Simulation summary

When the reaction C2H5S2* → C2H4 + HS* + S* at a full inhibitor layer of 1,2-ethanedithiol (bound by ethanedithiol → C2H5S2* + ½ H2; 3.2 per nm²) on clean ruthenium (0001) surface (1.57 nm² cell) is calculated with r²SCAN+rVV10, the d_TS(S–C) of the bond cleaved in the reaction is 2.14 angstrom, the lower limit of the transition-state imaginary frequency is 342 cm^-1 and the zero-point energy correction to the activation energy is -0.07 eV.